First-principles data

(100) Rb$_{2}$CrCl$_{4}$ surface in #139, film 9.9 angstroms in thickness by PBEsol => work function 3.2 eV
PtPdSi in Pm by PBEsol => density of states within about 0.4 eV of the Fermi energy 0.218 states/eV per atom
Au$_{2}$Ag in #141 by SOGGA => density of states within about 0.4 eV of the Fermi energy 0.317 states/eV per atom
WGeAs in C2/m, neutral Ge interstitial, 36-atom cell, from the pure elements by SevenNet-l3i5+D3(BJ) (machine-learned potential) => ΔE$_{f}$ 2.5 eV
ZrHf$_{2}$Ta$_{2}$Co in #119 by r²SCAN => density of states within about 0.4 eV of the Fermi energy 0.950 states/eV per atom, spin polarization near the Fermi level 5.31 %
Zr$_{3}$FeAl$_{3}$Si$_{2}$ in #189 by PET-OMat-S (machine-learned potential) => elastic constant C$_{44}$ 104.8 GPa, Poisson's ratio (Hill) 0.253, v$_{L}$ (polycrystal) 6.648 km s⁻¹, aggregate shear-wave velocity V$_{S}$ 3.825 km s⁻¹, elastic Debye temperature θ$_{D}$ 496.2 K
Al$_{2}$Te$_{5}$ in #12, 2D form, number of layers: 2 by PET-OMat-S+D3(BJ) (machine-learned potential) => cleaving energy 0.3 J m-2
Y$_{3}$Rh$_{2}$AuZn$_{3}$ in #157 by WC => density of states within about 0.4 eV of the Fermi energy 0.582 states/eV per atom
Sc$_{3}$Pd$_{2}$Cu in #123 by PBEsol => V/N 17 Å³/atom
BaCaGa$_{2}$Si$_{2}$ in #194, neutral missing Ba atom, vs. pure elements, 36 atoms/cell by PET-MAD-S 1.6 (machine-learned potential) => ΔE$_{f}$ 2.4 eV
(100) Ni$_{3}$Cu$_{2}$Ga surface in #65, film 5.5 angstroms in thickness by HSE06 => calculated electronic band gap 0.0 eV
GeSi$_{6}$ in #166 by HSE06 => calculated maximum gap around the Fermi energy 1.127 eV, calculated HOMO-LUMO gap 1.127 eV
In$_{2}$Ga$_{4}$P$_{3}$As$_{3}$ in #1, Sn atom occupying an In lattice site (next to 2 As and 2 P), sublattice concentration 1/4 by AM05 (remark: doubtful: it includes the strain energy of another functional's geometry) => energy of substitution 0.8 eV
(11$\bar{2}$0) HgGa$_{4}$As$_{4}$S surface in #160, film 8.0 angstroms in thickness by r²SCAN+rVV10 => calculated electronic band gap 1.6 eV
(110) LaYAgAl surface in #216, film 7.8 angstroms in thickness by r²SCAN (remark: doubtful) => density of states within about 0.2 eV of the Fermi energy 0.797 states/eV per atom
(10$\bar{1}$0) Ni$_{5}$Al surface in #189, film 7.4 angstroms in thickness by r²SCAN+rVV10 => net magnetic moment μ 0.5 Bohr magnetons per atom
(110) HfAuCuIn surface in #216, film 9.2 angstroms in thickness by r²SCAN+SOC (remark: doubtful: it includes the strain energy of another functional's geometry) => specific surface energy 1.3 J m-2
Cd4ZnS3Se2 in Cm, neutral H interstitial, 30-atom cell, from the pure elements by HSE06 (remark: doubtful: it includes the strain energy of another functional's geometry) => ΔE$_{f}$ 2.3 eV
(110) LiGaSi surface in #216, film 22.6 angstroms in thickness by LDA => specific surface energy 1.1 J m-2
FePt$_{4}$Pd in #123 by HISS => density of states within about 0.2 eV of the Fermi energy 0.377 states/eV per atom, spin polarization near the Fermi level -26.75 %, maximum site-projected spin moment 3.405 μB
(11$\bar{2}$0) Nb$_{2}$Ru surface in #164, film 4.5 angstroms in thickness by r²SCAN => average nearest-neighbor distance ⟨d$_{NN}$⟩ 2.557 Å, z$_{max}$ − z$_{min}$ of the slab's atomic positions 2.418 Å, shortest nearest-neighbor distance 2.497 Å
Co$_{2}$NiAu$_{6}$Ga$_{6}$ in #146 by BEEF-vdW (remark: doubtful: it includes the strain energy of another functional's geometry) => mixing enthalpy with respect to P3m1 CoAu$_{2}$Ga$_{2}$ and P3m1 NiAu$_{2}$Ga$_{2}$ 12.81 meV atom⁻¹
Ti2Sn3SSe9 in P1, Br substituting for Se (site 6 of 9), 1 in 18 by r²SCAN+D3(BJ) (remark: doubtful: it includes the strain energy of another functional's geometry) => energy of substitution -1.2 eV
Nb$_{6}$MoCr in #139, Sb atom occupying a Cr lattice site, sublattice concentration 1/4 by r²SCAN => energy of substitution -0.8 eV